Simulation summary

SiO2(101) (α-cristobalite, OSiMe3: 2.4 nm⁻², OH: 2.4 nm⁻²), O atom (in a molecule with no bond to the surface; bonded to H and O; donating an H bond to O; one of 2 alike) of intact adsorbed H2O2, coverage 0.61 × 10¹⁴ cm⁻² | r2SCAN+rVV10 (remark: one of several forms of this termination; at best metastable, as a reacted form is lower) | bond length O-H 0.98 Å | bond length O-O 1.44 Å | hydrogen-bond length from H to its acceptor (donated to O) 1.81 Å | height above the adsorbate-free surface's top heavy atom -1.2 Å
bare monoclinic HfO2(001), O atom (bonded to H and C, and to Hf of the surface; donating an H bond to O) of intact adsorbed HCOOH, coverage 0.95 per nm² | r2SCAN+rVV10 (remark: the surface is metastable, as it has a lower form; at best metastable, as a reacted form is lower; a bond of the surface opens) | bond length O-H 0.98 Å | bond length O-C 1.47 Å | bond length O-Hf (to the surface) 2.28 Å | hydrogen-bond length from H to its acceptor (donated to O) 2.18 Å | height above the adsorbate-free surface's top heavy atom 0.7 Å